Within PBEsol, Fe4Cd3Ge (P4/mmm) is found to have a mass density of 9.207 g/cc, a ⟨dNN⟩ of 2.638 angstrom, an a-axis lattice constant of 2.825 angstrom, a cell parameter along the c axis of 14.31 angstrom and a mean bond length between the Cd site and its 8 nearest neighbours of 2.786 angstrom.
Ga3In2P2Sb3 (I-4m2) was studied in HSE06 (remark: doubtful: it includes the strain energy of another functional's geometry), where its heat of formation equals -0.24 eV per atom.
Within PBEsol, YNbGe (I4/mmm) is found to have a volume per atom of 20.4 Å3/atom.
Within PBEsol, CsVSe2 (C2/c) (spins alternating (110) planes) is found to have a N(E) within ~0.4 eV of EF of 0.577 states/eV per atom, a largest atomic spin magnetic moment of 0.488 μB and a total energy referenced to the ferromagnetically initialised calculation of -1.10 meV per V atom.